First-principles data

Crystal, Symmetry, System, Functional, Result
niobium monocarbide (NbC), Fm-3m, Be_C center, r2SCAN, Bader charge of Be -0.01 e; magnetic moment of Be 0 μB; relaxation volume 3.5 Å³; shortest Be-Nb distance 2.33 Å
AlOs, Pm-3m, "Be diffusing by the vacancy mechanism, Os-site substitutional–vacancy pair, vacancy also on the Os site", r2SCAN, Bader charge of Be (at the transition state) 1.58 e; magnetic moment of Be (at the transition state) 0 μB; relaxation volume (at the transition state) -0.4 Å³; shortest Be-Os distance (at the transition state) 2.27 Å; shortest Be-Al distance (at the transition state) 2.57 Å
zinc-blende indium phosphide, -, "nearest-neighbor Be_In–Mg_In pair, charge 0, atom: Be with 4 P at 2.16 to 2.21 Å, part of the defect", r2SCAN, Bader charge of Be (ground state) 1.56 e
AlMo3, Pm-3n, Be_Mo center, r2SCAN, Bader charge of Be 1.21 e; magnetic moment of Be 0 μB; relaxation volume -3.1 Å³; shortest Be-Mo distance 2.48 Å; shortest Be-Al distance 2.69 Å